Calculated properties

When monoclinic gallium iridium selenide GaIrSe$_3$ [P2$_1$/m] is calculated with r2SCAN+rVV10, the formation energy from the elements is -0.45 eV/atom.
We ran DFT-r2SCAN on rhombohedral nickel germanide Ni$_3$Ge$_2$ [R$\bar{3}$m] and found that its formation energy from the elements is -0.26 eV/atom.
We ran r2SCAN+rVV10 on orthorhombic Be(NH$_3$)$_4$Cl$_2$ [Pna2$_1$] and found that its formation energy from the elements is -0.73 eV/atom. Measurements on Be(NH3)4Cl2 (phase not stated) find a formation enthalpy of -1089.5 kJ/mol (298.15 K).
When SrCd [Pm-3m] is calculated with DFT-r2SCAN, the formation energy from the elements is -0.34 eV/atom.
We ran DFT-r2SCAN on monoclinic scandium sulfide Sc$_2$S$_3$ [C2/c] and found that its formation energy from the elements is -2.17 eV/atom. As measured, Sc2S3 (Fddd) has a formation enthalpy of -1171.5 kJ/mol (298 K).
When monoclinic cesium potassium bismuth oxide Cs$_3$KBi$_2$O$_5$ [Cm] is calculated with r2SCAN+rVV10, the formation energy from the elements is -1.50 eV/atom.
When weberite Na$_2$CuFeF$_7$ [C2/c] is calculated with r2SCAN+U, the formation energy from the elements is -2.59 eV/atom.
We ran DFT-r2SCAN on Rb₃LuSb₂O₆ [P-3m1] and found that its formation energy from the elements is -2.14 eV/atom.
When tetragonal Ba$_2$Rh$_3$PdSn$_4$ intermetallic [P$\bar{4}$m2] is calculated with DFT-r2SCAN, the formation energy from the elements is -0.65 eV/atom.
We ran DFT-r2SCAN on tetragonal V$_5$NiPt$_4$ intermetallic [P4/mmm] and found that its formation energy from the elements is -0.53 eV/atom.
When Rb2InGaF6 [R-3] is calculated with DFT-r2SCAN, the formation energy from the elements is -2.77 eV/atom.
We ran DFT-r2SCAN on rhombohedral CoPd$_2$Sn$_4$ intermetallic [R$\bar{3}$m] and found that its formation energy from the elements is -0.20 eV/atom.